Calculated properties

manganese hafnium selenide (MnHfSe₄) (space group P2/m, monoclinic), T = 600 K | r²SCAN+rVV10 | lattice contribution to the thermal conductivity along a within one grain of size 100 nm 1.8 W/m·K | grain-interior phonon thermal conductivity parallel to b at 100 nm grain size 3.3 W/m·K | c-axis κph within one 100 nm crystallite 0.38 W/m·K
Cs₂IrTe₃O₁₂ (space group C2/m, monoclinic), T = 300 K | r2SCAN | lattice contribution to the thermal conductivity along a within one grain of size 100 nm 2.2 W/m·K | grain-interior phonon thermal conductivity parallel to b at 100 nm grain size 2.6 W/m·K | c-axis κph within one 100 nm crystallite 2.4 W/m·K
lanthanum yttrium scandium oxide (La₃YSc₄O₁₂) (space group Pm, monoclinic), T = 300 K | r2SCAN | lattice contribution to the thermal conductivity along a within one grain of size 100 nm 2.6 W/m·K | grain-interior phonon thermal conductivity parallel to b at 100 nm grain size 2.5 W/m·K | c-axis κph within one 100 nm crystallite 2.4 W/m·K
barium iron ruthenium oxide (Ba₄FeRuO₈) (space group Cmmm, orthorhombic), T = 300 K | r²SCAN+U | lattice contribution to the thermal conductivity along a within one grain of size 100 nm 3.8 W/m·K | grain-interior phonon thermal conductivity parallel to b at 100 nm grain size 2.2 W/m·K | c-axis κph within one 100 nm crystallite 3.7 W/m·K
calcium scandium rhodium oxide (Ca₃ScRhO₆) (space group R-3c, rhombohedral), T = 600 K | r2SCAN | lattice contribution to the thermal conductivity along a within one grain of size 100 nm 1.9 W/m·K | grain-interior phonon thermal conductivity parallel to b at 100 nm grain size 1.9 W/m·K | c-axis κph within one 100 nm crystallite 3.7 W/m·K
Ca2RhSnO6 (space group P21/c), at 600 K | r2SCAN | lattice contribution to the thermal conductivity along a within one grain of size 100 nm 3.0 W/m·K | grain-interior phonon thermal conductivity parallel to b at 100 nm grain size 3.1 W/m·K | c-axis κph within one 100 nm crystallite 2.9 W/m·K
tetragonal SrCuO₂, T = 300 K | r2SCAN | lattice contribution to the thermal conductivity along a within one grain of size 100 nm 8.2 W/m·K | grain-interior phonon thermal conductivity parallel to b at 100 nm grain size 8.2 W/m·K | c-axis κph within one 100 nm crystallite 4.7 W/m·K
yttrium cobalt palladium oxide (Y₂CoPdO₆) (space group P2₁/c, monoclinic), T = 600 K | r²SCAN+U | lattice contribution to the thermal conductivity along a within one grain of size 100 nm 2.3 W/m·K | grain-interior phonon thermal conductivity parallel to b at 100 nm grain size 2.7 W/m·K | c-axis κph within one 100 nm crystallite 2.3 W/m·K
GeSiSe₃ (space group C2/m, monoclinic), T = 600 K | r²SCAN+rVV10 | lattice contribution to the thermal conductivity along a within one grain of size 100 nm 1.4 W/m·K | grain-interior phonon thermal conductivity parallel to b at 100 nm grain size 4.0 W/m·K | c-axis κph within one 100 nm crystallite 0.33 W/m·K
Sr₄BiNTe (space group I4mm, tetragonal), T = 300 K | r²SCAN+rVV10 | lattice contribution to the thermal conductivity along a within one grain of size 100 nm 1.8 W/m·K | grain-interior phonon thermal conductivity parallel to b at 100 nm grain size 1.8 W/m·K | c-axis κph within one 100 nm crystallite 0.67 W/m·K
iron sulfide (FeS) (space group Cmme, orthorhombic), T = 600 K | r²SCAN+rVV10 | lattice contribution to the thermal conductivity along a within one grain of size 100 nm 5.9 W/m·K | grain-interior phonon thermal conductivity parallel to b at 100 nm grain size 6.3 W/m·K | c-axis κph within one 100 nm crystallite 0.72 W/m·K
gadolinium iridium oxide (Gd₆IrO₁₂) (space group R-3, rhombohedral), T = 600 K | r2SCAN | lattice contribution to the thermal conductivity along a within one grain of size 100 nm 1.9 W/m·K | grain-interior phonon thermal conductivity parallel to b at 100 nm grain size 1.9 W/m·K | c-axis κph within one 100 nm crystallite 2.2 W/m·K
BaC₂O₂N₂ (space group R-3c, rhombohedral), T = 300 K | r2SCAN | lattice contribution to the thermal conductivity along a within one grain of size 100 nm 1.3 W/m·K | grain-interior phonon thermal conductivity parallel to b at 100 nm grain size 1.3 W/m·K | c-axis κph within one 100 nm crystallite 0.94 W/m·K
AsSBr (space group P2₁/c, monoclinic), T = 300 K | r²SCAN+rVV10 | lattice contribution to the thermal conductivity along a within one grain of size 100 nm 0.49 W/m·K | grain-interior phonon thermal conductivity parallel to b at 100 nm grain size 1.3 W/m·K | c-axis κph within one 100 nm crystallite 0.82 W/m·K
bismuth telluride (Bi₂Te₃) (space group R3m, rhombohedral), T = 600 K | r²SCAN+rVV10 | lattice contribution to the thermal conductivity along a within one grain of size 100 nm 0.81 W/m·K | grain-interior phonon thermal conductivity parallel to b at 100 nm grain size 0.81 W/m·K | c-axis κph within one 100 nm crystallite 0.24 W/m·K
Sr2Zr7O16 (space group R-3), at 600 K | r2SCAN | lattice contribution to the thermal conductivity along a within one grain of size 100 nm 2.8 W/m·K | grain-interior phonon thermal conductivity parallel to b at 100 nm grain size 2.8 W/m·K | c-axis κph within one 100 nm crystallite 2.9 W/m·K
TbMnO3 (space group Pnma), at 300 K | r²SCAN+U | lattice contribution to the thermal conductivity along a within one grain of size 100 nm 3.5 W/m·K | grain-interior phonon thermal conductivity parallel to b at 100 nm grain size 5.1 W/m·K | c-axis κph within one 100 nm crystallite 3.8 W/m·K
Rb2LiVS4 (space group Fddd), at 300 K | r²SCAN+rVV10 | lattice contribution to the thermal conductivity along a within one grain of size 100 nm 0.76 W/m·K | grain-interior phonon thermal conductivity parallel to b at 100 nm grain size 0.41 W/m·K | c-axis κph within one 100 nm crystallite 0.37 W/m·K
Zn5In2S8 (space group I-4m2), at 300 K | r2SCAN | lattice contribution to the thermal conductivity along a within one grain of size 100 nm 4.0 W/m·K | grain-interior phonon thermal conductivity parallel to b at 100 nm grain size 4.0 W/m·K | c-axis κph within one 100 nm crystallite 4.2 W/m·K
cesium uranium oxide (Cs₂UO₄) (space group I4/mmm, tetragonal), T = 600 K | r2SCAN | lattice contribution to the thermal conductivity along a within one grain of size 100 nm 2.3 W/m·K | grain-interior phonon thermal conductivity parallel to b at 100 nm grain size 2.3 W/m·K | c-axis κph within one 100 nm crystallite 0.66 W/m·K
lithium gold oxide (Li₃AuO₃) (space group P4₂/mnm, tetragonal), T = 300 K | r2SCAN | lattice contribution to the thermal conductivity along a within one grain of size 100 nm 3.3 W/m·K | grain-interior phonon thermal conductivity parallel to b at 100 nm grain size 3.3 W/m·K | c-axis κph within one 100 nm crystallite 3.4 W/m·K
AgIn3As2S2 (space group P-4m2), at 600 K | r²SCAN+rVV10 | lattice contribution to the thermal conductivity along a within one grain of size 100 nm 0.88 W/m·K | grain-interior phonon thermal conductivity parallel to b at 100 nm grain size 0.88 W/m·K | c-axis κph within one 100 nm crystallite 0.28 W/m·K
strontium iridium phosphide (SrIr₂P₂) (space group P3₂21, trigonal), T = 600 K | r2SCAN | lattice contribution to the thermal conductivity along a within one grain of size 100 nm 1.8 W/m·K | grain-interior phonon thermal conductivity parallel to b at 100 nm grain size 1.8 W/m·K | c-axis κph within one 100 nm crystallite 3.3 W/m·K
strontium calcium sulfide (SrCa₂S₃) (space group P-3m1, trigonal), T = 300 K | r2SCAN | lattice contribution to the thermal conductivity along a within one grain of size 100 nm 7.0 W/m·K | grain-interior phonon thermal conductivity parallel to b at 100 nm grain size 7.0 W/m·K | c-axis κph within one 100 nm crystallite 4.2 W/m·K